{"compound": "amorphous mixed oxide of indium, gallium and zinc in the atomic proportions 3:1:2", "system": "In atom (neighbours O at 2.05, 2.15, 2.16 and 2.30 Å; H at 1.85 Å; nearest metal In at 3.22 Å; 1.85 Å from the defect) at an O vacancy holding two H (charge 0; as two H on metals; the missing O was bonded to 2 In, 1 Ga and 1 Zn; nearest metals In at 2.1 Å, In at 2.1 Å, Ga at 2.3 Å, Zn at 2.8 Å and Ga at 3.3 Å)", "method": "DFT-r2SCAN", "remark": "such values missed their lab check, which had only other elements; a learned potential made the glass; includes a lasting rearrangement of the glass", "¹¹⁵In quadrupole coupling C_Q (eQV_zz/h) [MHz]": 164, "electric field gradient asymmetry parameter": 0.36}
{"compound": "amorphous In-Ga-Zn oxide (In:Ga:Zn = 2:2:1)", "system": "In atom (bonded to 5 O at 2.08 to 2.18 Å), defect-free, quenched sample 4", "method": "DFT-r2SCAN", "remark": "such values missed their lab check, which had only other elements; a learned potential made the glass", "¹¹⁵In quadrupole coupling C_Q (eQV_zz/h) [MHz]": 228, "electric field gradient asymmetry parameter": 0.43}
{"compound": "a-In-Zn-O (cation ratio In:Zn = 5:1)", "system": "In atom (bonded to 5 O; 3.84 Å from the defect) at an O vacancy (charge +2; the missing O was bonded to 3 In; nearest metals In at 2.0 Å, In at 2.3 Å, In at 2.7 Å, In at 3.2 Å and In at 3.3 Å)", "method": "HSE06 on r2SCAN geometries", "remark": "such values missed their lab check, which had only other elements; a learned potential made the glass", "¹¹⁵In quadrupole coupling C_Q (eQV_zz/h) [MHz]": -373}
{"compound": "amorphous In-Ga-Zn oxide (In:Ga:Zn = 4:2:3)", "system": "In atom (bonded to 5 O; to 6 O without the defect; 3.82 Å from the defect) at an O vacancy (charge +2; the missing O was bonded to 2 In, 1 Ga and 1 Zn; nearest metals Zn at 2.0 Å, In at 2.3 Å, In at 2.4 Å, Ga at 2.5 Å and Ga at 2.7 Å)", "method": "DFT-r2SCAN", "remark": "such values missed their lab check, which had only other elements; a learned potential made the glass", "¹¹⁵In quadrupole coupling C_Q (eQV_zz/h) [MHz]": 268, "electric field gradient asymmetry parameter": 0.29}
{"compound": "amorphous mixed oxide of indium, gallium and zinc in the atomic proportions 2:3:1", "system": "In atom (bonded to 5 O and 1 H; to 6 O without the defect; 2.19 Å from the defect) at an O vacancy holding one H (charge +1; as H on metal; the missing O was bonded to 1 In and 2 Ga; nearest metals Ga at 1.8 Å, In at 2.2 Å, Ga at 2.9 Å, Ga at 3.4 Å and Ga at 3.6 Å)", "method": "DFT-r2SCAN", "remark": "such values missed their lab check, which had only other elements; a learned potential made the glass; includes a lasting rearrangement of the glass; the sign means little, as η is near 1", "¹¹⁵In quadrupole coupling C_Q (eQV_zz/h) [MHz]": -155, "electric field gradient asymmetry parameter": 0.91}
{"compound": "amorphous form of InGaZnO₄", "system": "In atom (bonded to 5 O; 3.91 Å from the defect) at an O vacancy holding two H (charge +2; as one H on metal and a hydroxyl; the missing O was bonded to 1 In, 1 Ga and 1 Zn; nearest metals Zn at 1.9 Å, Ga at 2.0 Å, In at 2.5 Å, Ga at 2.7 Å and Ga at 3.1 Å)", "method": "HSE06 on r2SCAN geometries", "remark": "such values missed their lab check, which had only other elements; a learned potential made the glass", "¹¹⁵In quadrupole coupling C_Q (eQV_zz/h) [MHz]": 280}
{"compound": "a-In-Ga-O (cation ratio In:Ga = 3:1)", "system": "In atom (bonded to 5 O at 2.10 to 2.17 Å), defect-free, quenched sample 4", "method": "r2SCAN with semicore states", "remark": "such values missed their lab check, which had only other elements; a learned potential made the glass", "¹¹⁵In quadrupole coupling C_Q (eQV_zz/h) [MHz]": 212}
{"compound": "amorphous mixed oxide of indium, gallium and zinc in the atomic proportions 4:1:1", "system": "In atom (bonded to 6 O at 2.11 to 2.45 Å), defect-free, quenched sample 3", "method": "LAK on r2SCAN geometries", "remark": "such values missed their lab check, which had only other elements; a learned potential made the glass", "¹¹⁵In quadrupole coupling C_Q (eQV_zz/h) [MHz]": 286}
{"compound": "amorphous In-Ga-Zn oxide (In:Ga:Zn = 1:2:1)", "system": "In atom (bonded to 6 O; 3.28 Å from the defect) at an O vacancy holding one H (charge -1; as H on metal; the missing O was bonded to 1 In, 2 Ga and 1 Zn; nearest metals Ga at 1.8 Å, In at 2.0 Å, In at 2.2 Å, Zn at 2.5 Å and In at 3.2 Å)", "method": "LAK on r2SCAN geometries", "remark": "such values missed their lab check, which had only other elements; a learned potential made the glass; the structure isn't a minimum in HSE06; metals trap two of the electrons, and in HSE06 such forms are almost never as stable as charge +1", "¹¹⁵In quadrupole coupling C_Q (eQV_zz/h) [MHz]": -274}
{"compound": "amorphous In-Ga-Zn oxide (In:Ga:Zn = 10:1:1)", "system": "In atom (bonded to 6 O; 3.15 Å from the defect) at interstitial H (charge -1; as H on metal; nearest metals In at 1.9 Å, In at 2.2 Å, In at 2.6 Å, In at 3.2 Å and In at 3.3 Å)", "method": "LAK on r2SCAN geometries", "remark": "such values missed their lab check, which had only other elements; a learned potential made the glass; usually not the lowest form at this charge", "¹¹⁵In quadrupole coupling C_Q (eQV_zz/h) [MHz]": 98}
{"compound": "amorphous In-Ga oxide (In:Ga = 1:1)", "system": "In atom (bonded to 5 O; 2.94 Å from the defect) at interstitial H (charge -1; as a hydroxyl; nearest metals Ga at 2.4 Å, Ga at 2.4 Å, Ga at 2.6 Å, In at 2.9 Å and In at 3.1 Å)", "method": "HSE06 on r2SCAN geometries", "remark": "such values missed their lab check, which had only other elements; a learned potential made the glass; it may ionize in a larger cell; metals trap two of the electrons, and in HSE06 such forms are almost never as stable as charge +1; includes a lasting rearrangement of the glass", "¹¹⁵In quadrupole coupling C_Q (eQV_zz/h) [MHz]": -367}
{"compound": "amorphous In-Ga-Zn oxide (In:Ga:Zn = 5:1:3)", "system": "In atom (bonded to 5 O; 2.98 Å from the defect) at interstitial H (charge +1; as a hydroxyl; nearest metals In at 2.5 Å, In at 2.7 Å, Zn at 2.8 Å, In at 2.9 Å and In at 3.0 Å)", "method": "LAK on r2SCAN geometries", "remark": "such values missed their lab check, which had only other elements; a learned potential made the glass", "¹¹⁵In quadrupole coupling C_Q (eQV_zz/h) [MHz]": -147}
{"compound": "a-In-Zn-O (cation ratio In:Zn = 1:1)", "system": "In atom (bonded to 6 O; 2.47 Å from the defect) at interstitial H (charge -1; as a hydroxyl; nearest metals Zn at 2.3 Å, In at 2.5 Å, In at 2.6 Å, In at 2.8 Å and In at 2.8 Å)", "method": "LAK on r2SCAN geometries", "remark": "such values missed their lab check, which had only other elements; a learned potential made the glass; metals trap two of the electrons, and in HSE06 such forms are almost never as stable as charge +1; includes a lasting rearrangement of the glass; the sign means little, as η is near 1", "¹¹⁵In quadrupole coupling C_Q (eQV_zz/h) [MHz]": 154}
{"compound": "a-In-Zn-O (cation ratio In:Zn = 1:2)", "system": "In atom (bonded to 5 O; 2.92 Å from the defect) at interstitial H (charge +1; as a hydroxyl; nearest metals Zn at 2.5 Å, Zn at 2.5 Å, In at 2.7 Å, In at 2.9 Å and Zn at 3.1 Å)", "method": "DFT-r2SCAN", "remark": "such values missed their lab check, which had only other elements; a learned potential made the glass; includes a lasting rearrangement of the glass; the sign means little, as η is near 1", "¹¹⁵In quadrupole coupling C_Q (eQV_zz/h) [MHz]": 83, "electric field gradient asymmetry parameter": 0.96}
{"compound": "amorphous mixed oxide of indium, gallium and zinc in the atomic proportions 2:1:3", "system": "In atom (bonded to 6 O at 2.11 to 2.52 Å), defect-free, quenched sample 1", "method": "r2SCAN with semicore states", "remark": "such values missed their lab check, which had only other elements; a learned potential made the glass; the sign means little, as η is near 1", "¹¹⁵In quadrupole coupling C_Q (eQV_zz/h) [MHz]": 197}
{"compound": "amorphous mixed oxide of indium, gallium and zinc in the atomic proportions 5:1:6", "system": "In atom (bonded to 7 O; 3.91 Å from the defect) at an O vacancy holding two H (charge +2; as one H on metal and a hydroxyl; the missing O was bonded to 1 In and 3 Zn; nearest metals Zn at 1.8 Å, In at 2.0 Å, Zn at 2.4 Å, Zn at 2.4 Å and In at 3.6 Å)", "method": "DFT-r2SCAN", "remark": "such values missed their lab check, which had only other elements; a learned potential made the glass; includes a lasting rearrangement of the glass", "¹¹⁵In quadrupole coupling C_Q (eQV_zz/h) [MHz]": 183, "electric field gradient asymmetry parameter": 0.39}